DFT results

| Compound | Symmetry | Theory | Remark | Magnetic moment [μB/atom] | measured |
|---|---|---|---|---|---|
| Heusler HfInPd2 | - | vdW-DF3-opt2 | - | 0.0 | - |
| PbO-type FeTe | - | revPBE+D3 | - | 1.0 | - |
| rock-salt MnO | Fm-3m | AM05 | in its own antiferromagnetic order | 0.0 | - |
| LiO8W2Yb | P2/c | HSE06+D3 | in its own antiferromagnetic order | 0.0 | - |
| EuIr2Si2 | I4/mmm | r2SCANh | in its own antiferromagnetic order | 0.0 | - |
| hcp Tm | - | r2SCAN meta-GGA | 4f moments left out | 0.6 | saturation moment per atom 7.14 μB (extrapolated to 0 K) |
| Au2Ti | I4/mmm | optB88-vdW | in its own antiferromagnetic order | 0.0 | - |
| CCr2Ga | P63/mmc | r2SCAN0 | in its own antiferromagnetic order | 0.0 | - |